Computed values

According to DFT (LDA), MnP-type RuP (at 12 gigapascals) has an electronic density of states near the Fermi level (within about 0.2 eV) of 0.517 states/eV per atom.
According to DFT-PBEsol, Al4Fe3 [I4/mmm, No. 139] has an electronic density of states near the Fermi level (within about 0.2 eV) of 0.391 states/eV per atom, a spin polarization near E_F of 29.67 % and a largest single-site spin moment (m_max) of 1.815 μB.
At the rev-vdW-DF2 level, NiS2 [P-3m1, No. 164] shows an electronic density of states near the Fermi level (within about 0.2 eV) of 0.464 states/eV per atom, an average Fermi velocity of 4.297 10⁵ m/s, an isotropic shear modulus μ (Hill approximation) of 34.85 GPa, a Hill Young's modulus E_H of 89.34 GPa, a C11 of 201.5 GPa and a C12 of 65.61 GPa.
According to hybrid DFT (HSE06), SrCu2O3 [Cmmm] (+1.2% shear strain between [001] and [010]) has an electronic density of states near the Fermi level (within about 0.2 eV) of 0.192 states/eV per atom.
According to N12-SX, InAu2Y2 [P4/mbm, No. 127] has an electronic density of states near the Fermi level (within about 0.2 eV) of 0.482 states/eV per atom.
At the DFT (LDA) level, Sc6S [P-31m, No. 162] shows an electronic density of states near the Fermi level (within about 0.2 eV) of 1.397 states/eV per atom.
According to WC, CuSbAs2 [I-42d, No. 122] has an electronic density of states near the Fermi level (within about 0.2 eV) of 0.153 states/eV per atom.
At the optB88-vdW level, Zr3Ge [Pm-3n, No. 223] shows an electronic density of states near the Fermi level (within about 0.2 eV) of 1.358 states/eV per atom.
At the r2SCAN+rVV10 level, gray As (remark: doubtful: the k-mesh, or the interpolation on it, may be too coarse) shows an electronic density of states near the Fermi level (within about 0.2 eV) of 0.082 states/eV per atom.
At the MS-PBEl level, V2B [I4/mcm, No. 140] shows an electronic density of states near the Fermi level (within about 0.2 eV) of 0.576 states/eV per atom.
According to DFT (r2SCAN), GaInNSb [P3m1, No. 156] (at 3 gigapascals) has an electronic density of states near the Fermi level (within about 0.2 eV) of 0.247 states/eV per atom.
According to HSE03, Ca2GdIr [Cmcm] has an electronic density of states near the Fermi level (within about 0.2 eV) of 0.518 states/eV per atom, a spin polarization near E_F of 14.44 % and a largest single-site spin moment (m_max) of 7.070 μB.
According to DFT (r2SCAN), FeTe [P6_3/mmc, No. 194] has an electronic density of states near the Fermi level (within about 0.2 eV) of 0.870 states/eV per atom, an average Fermi velocity of 3.212 10⁵ m/s, a spin polarization near E_F of -40.95 % and a largest single-site spin moment (m_max) of 2.882 μB. When FeTe (P4/nmm) is measured, the ordered moment is 2 μB (for Fe, approximate value, slight excess Fe, neutron diffraction).
According to r2SCAN-L, Hf [R-3m] has an electronic density of states near the Fermi level (within about 0.2 eV) of 0.977 states/eV per atom and an average Fermi velocity of 3.713 10⁵ m/s.
At the DFT (r2SCAN) level, Zn2PbTe4 [I-42m] (on the lattice of Zn2GeTe4) shows an electronic density of states near the Fermi level (within about 0.2 eV) of 0.201 states/eV per atom.
At the PBEsol+D3(BJ) level, Au6CdSb [Pmm2] shows an electronic density of states near the Fermi level (within about 0.2 eV) of 0.257 states/eV per atom.
According to MS2, Sc5Ag4Cd [P4/mmm] (on the lattice of Sc5Ag4In) has an electronic density of states near the Fermi level (within about 0.2 eV) of 0.761 states/eV per atom.
At the rSCAN level, Nb4P5 [I4/m, No. 87] shows an electronic density of states near the Fermi level (within about 0.2 eV) of 0.520 states/eV per atom.
According to DFT (r2SCAN), Cu2NbTi3 [P4/mmm, No. 123] (biaxially strained by +1.2% in the (100) plane) has an electronic density of states near the Fermi level (within about 0.2 eV) of 1.417 states/eV per atom.
At the DFT-PBEsol level, Sn2Pb2AsSb3 [C2, No. 5] (in the unit cell of Cd2Sn2AsSb3) shows an electronic density of states near the Fermi level (within about 0.2 eV) of 0.330 states/eV per atom.
At the vdW-DF-cx level, CuO [R3m, No. 160] shows an electronic density of states near the Fermi level (within about 0.2 eV) of 1.154 states/eV per atom.
At the optB88-vdW level, Zr3C4 [Immm, No. 71] shows an electronic density of states near the Fermi level (within about 0.2 eV) of 0.423 states/eV per atom.
According to HSE12, Al4NiCoIr2 [P4mm, No. 99] has an electronic density of states near the Fermi level (within about 0.2 eV) of 0.143 states/eV per atom, a spin polarization near E_F of -9.63 % and a largest single-site spin moment (m_max) of 1.463 μB.
At the PBEsol+U+SOC level, half-Heusler BiPtTb shows an electronic density of states near the Fermi level (within about 0.2 eV) of 0.042 states/eV per atom, a largest single-site spin moment (m_max) of 5.878 μB and a largest absolute orbital contribution to an atom's magnetic moment of 1.440 μB.
At the optPBE-vdW level, cubic InSc3 shows an electronic density of states near the Fermi level (within about 0.2 eV) of 1.915 states/eV per atom, an average Fermi velocity of 1.696 10⁵ m/s, an isotropic shear modulus μ (Hill approximation) of 32.06 GPa, a Hill Young's modulus E_H of 82.02 GPa, a C11 of 94.51 GPa and a C12 of 45.56 GPa.
At the DFT-PBEsol level, MnCu5 [Cmmm] (on the lattice of MnNi5) shows an electronic density of states near the Fermi level (within about 0.2 eV) of 0.458 states/eV per atom, a spin polarization near E_F of -47.32 % and a largest single-site spin moment (m_max) of 3.300 μB.
At the DFT (LDA) level, Ga2V6C [I4/mmm, No. 139] shows an electronic density of states near the Fermi level (within about 0.2 eV) of 0.819 states/eV per atom.
At the rMS-RPBEl level, HgZr4Hf [P4/mmm, No. 123] shows an electronic density of states near the Fermi level (within about 0.2 eV) of 1.134 states/eV per atom.
According to HISS, Ni4RuTa [F-43m, No. 216] has an electronic density of states near the Fermi level (within about 0.2 eV) of 0.593 states/eV per atom, a spin polarization near E_F of -33.04 % and a largest single-site spin moment (m_max) of 1.818 μB.
According to hybrid DFT (HSE06), Ni3IrY2 [R-3m, No. 166] has an electronic density of states near the Fermi level (within about 0.2 eV) of 0.648 states/eV per atom.
According to r2SCAN+D3(BJ), TaZrHfTe6 [P3m1, No. 156] has an electronic density of states near the Fermi level (within about 0.2 eV) of 0.402 states/eV per atom.
According to revTPSS, Sc6CuGa2 [P-62m] (remark: doubtful: the average over energy may be far from the value at the Fermi level itself, and can even change the other way) has an electronic density of states near the Fermi level (within about 0.2 eV) of 1.559 states/eV per atom.